We ran r2SCAN on r2SCAN+rVV10 geometries on an unsupported (100) nanosheet comprising 8 cationic layers of t-ZrO2 (P42/nmc) (orientation given for a 3.6 × 3.6 × 5.2 Å bulk cell, each surface carrying 1 adsorbed NH3 per 37 Å²) (remark: not checked against measurements; it may have no barrier to the lower form; rough, as the bare film leaves this phase; only metastable) and found that its energy of adsorption on the initially bare film, per NH3 (negative when energetically favoured) is -0.584 eV. When a substrate-free ultrathin HfO2 film (polar orthorhombic Pmn21 parent phase, (101) orientation, 6 cation layers) (indexed on a 3.4 × 5.1 × 3.8 Å cell, with 1 × (OH⁻ added on the positive face and H⁺ added on the negative face) per 26 Å² cell, faces named by its polarization as cut) is calculated with PBEsol on r2SCAN+rVV10 geometries (remark: not checked against measurements; the film left that phase as it relaxed, and what it became depends on the search; rough, as the bare film leaves this phase), the adsorption energy ΔE_ads of H2O on the bare slab, normalized per pair of surface charges added (negative if stabilizing) is -0.083 eV. When a vacuum-separated Hf0.5Zr0.5O2 (001) slab containing 6 cation planes and constructed from the non-centrosymmetric orthorhombic structure (space group Pca2_1) (c is the polar axis, cation planes alternate between Hf and Zr, top and bottom surfaces each gain 1 NH3 per cell (26 Å²), face names follow the as-cut polarization) is calculated with one-shot HSE06 on r2SCAN+rVV10 orbitals and geometries (remark: not checked against measurements; the film left that phase as it relaxed, and what it became depends on the search; rough, as the bare film leaves this phase), the energy of adsorption on the initially bare film, per NH3 (negative when energetically favoured) is -0.986 eV.